Calculated properties

Q: What does RPBE//r²SCAN+rVV10 give for the removal of one surface atom as SiS(g) on initially bare NiSi(010), in the setting Pnma, whose b is the shortest axis, after adsorbing 7.1 S per nm² (1.13 nm² cell) (remark: not checked against measurements; a rebuilt layer, which a real surface needn't reach; an upper bound; the starting surface has a lower form)?
A: The lowest-energy removal cost among the sites examined, any ligands taken off the surface is 2.70 eV.

Q: What does HSE06 give for an N vacancy near the interface of Al0.5Ga0.5N strained in-plane to the GaN(0001) lattice (4.1 Å into the Al0.5Ga0.5N from interface 2, the N face, (000-1), of GaN against Al0.5Ga0.5N, at a site bonded to 2 Al + 2 Ga, Fermi level at the VBM of GaN, against N2 molecules) (remark: one site in one model; not checked against measurements)?
A: The E_f (q = +3) is 1.20 eV, the E_f (q = +2) is 1.62 eV, the E_f (q = +1) is 1.95 eV, the E_f (q = 0) is 5.06 eV and the E_f (q = -1) is 8.44 eV.

Q: What does rev-vdW-DF2 give for a layer of adsorbed AlCl on the Al/Cu-terminated (001) facet of η2-CuAl (lattice axes ordered b < c < a) (surface cell area 1.23 nm²)?
A: The Φ(θ = 0.8 nm⁻²) is 4.32 eV, the Φ(θ = 1.6 nm⁻²) is 4.83 eV, the Δq_Bader per adsorbate (mean, negative for electron gain) at 1.6 nm⁻² is -0.04 e, the Φ(θ = 2.4 nm⁻²) is 4.83 eV, the Δq_Bader per adsorbate (mean, negative for electron gain) at 2.4 nm⁻² is -0.07 e and the Φ(θ = 3.2 nm⁻²) is 5.30 eV.

Q: What does r²SCAN + T-matrix and Boltzmann transport give for a substitutional Li impurity at the Zn site (Li_Zn) in indium gallium zinc oxide [R3m] (modeled as ordered, q = -1 defects at 1E20/cm³, 300 K, single-mode relaxation-time approximation, no phonon scattering by electrons or holes) (remark: this method missed its lab check on dopants that give free carriers; the defect's scattering is probably a little low; the real, disordered material conducts heat much less well)?
A: The Λph at 50% cumulative κph is 200 nm.

Q: What does PBEsol on r²SCAN geometries give for Li diffusion by exchange with a vacancy in zirconium monocarbide [Fm-3m] (substitutional on the Zr site, paired with V_Zr) (remark: not checked against measurements; activation energies built on it missed their lab check)?
A: The barrier to long-range 3D migration is 5.53 eV and the highest saddle-point energy for solute jumps, relative to the most stable solute–vacancy pair is 4.60 eV.

Q: What does transition-state theory on r²SCAN+rVV10 give for the reaction SiH3* → SiH2* + H* (further dissociation; following SiH3(NiPr2) → SiH3* + NiPr2*; the grafted Si is bonded to one O of the surface) on clean anatase TiO2(101) surface (1.16 nm² surface cell) (remark: not checked against measurements)?
A: The log10 of k in 1/s for the activated step at a temperature of 100 °C is -0.1, the log10 of k in 1/s for the activated step at a temperature of 200 °C is 2.5, the log10 of k in 1/s for the activated step at a temperature of 300 °C is 4.3 and the log10 of k in 1/s for the activated step at a temperature of 400 °C is 5.5.

Q: What does HSE06 on r²SCAN+rVV10 geometries give for Pca2₁ Hf0.75Zr0.25O2 with 6.25% Sc on cation sites, compensated by vacancies on 1.56% of O sites (stress-free, single Hf23Zr7Sc2O63 special quasirandom structure, collective polarization reversal through the nonpolar tetragonal intermediate)?
A: The calculated energy band gap (at the transition state) is 5.69 eV.

Task: estimate the r²SCAN molecular dynamics result for one impact of a neutral 5 eV H atom on ML WSe2 (at normal incidence, trajectory 0.51 Å from the outermost Se and 1.48 Å from W lying 1.7 Å below the top, 0 K substrate, depths referenced to the uppermost host atom, positive downward, negative above it) (remark: one trajectory, not a mean).
Answer: net potential-energy increase ΔEp after 0.3 fs -0.04 eV, net potential-energy increase ΔEp after 2.3 fs -0.07 eV, net potential-energy increase ΔEp after 4.3 fs -0.06 eV, net potential-energy increase ΔEp after 6.4 fs 0.59 eV, net potential-energy increase ΔEp after 7.8 fs 3.63 eV and net potential-energy increase ΔEp after 9.3 fs 0.91 eV

Q: What does HSE06 give for a silicon vacancy close to the Si(001)/Si2N2O interface (5.2 Å past interface 1 into silicon, position bonded to 4 Si, electron chemical potential at the Si VBM, atomic chemical potential from Si) (remark: one site in one model; a nearby site is lower; a lower state of another sort isn't counted; not checked against measurements)?
A: The E_f (q = +1) is 3.45 eV, the E_f (q = -1) is 4.21 eV and the E_f (q = -2) is 5.35 eV.

Task: estimate the r²SCAN with half a core hole result for an O atom (of a hydroxyl; neighbours Zn at 2.01 Å (which has 4 O), Ga at 2.03 Å (5 O), Zn at 2.12 Å (4 O); H at 0.992 Å; 0.99 Å from the defect) at interstitial H (charge +1; as a hydroxyl; nearest metals Ga at 2.4 Å, Zn at 2.4 Å, Zn at 2.6 Å, In at 2.6 Å and In at 2.7 Å) in amorphous In-Ga-Zn oxide (In:Ga:Zn = 3:2:1) (1 eV broadening, energy scale calibrated to ZnO's measured peak) (remark: not checked against measurements; a learned potential made the glass).
Answer: O K-edge XANES peak height (absolute cross section, peak 1 of 2) 0.74 Mb and absolute height of the 2nd of 2 peaks in the oxygen K-edge absorption spectrum 1.48 Mb

Q: What does r²SCAN-D4/SMD//B3LYP-D4 give for the Ge-O hydrolysis step in acidic wet etching of GeO2 (modeled by the Ge(OH)3-OGe(OH)3 cluster) with aqueous H3O⁺ (with 1 more explicit water and 1 M etchant, adduct-forming associative path) (remark: this method missed its lab check; with so few waters the barrier may be far off)?
A: The ΔG‡(25 °C, largest rise from reactants or any earlier minimum) is 49.7 kJ mol⁻¹ and the log10 k (Eyring, per bond, k in s⁻¹, 25 °C, 1 M etchant) is 4.1.

Q: What does TASK on r²SCAN geometries give for InSb (F-43m) with Zn replacing 3.12% of the In atoms (4.5×10²⁰ cm⁻³) (periodic dopant array, charge state q = 0, cell fixed to the undoped r2SCAN+rVV10 lattice, no SOC) (remark: not checked against measurements)?
A: The number of mobile holes per impurity atom is 1.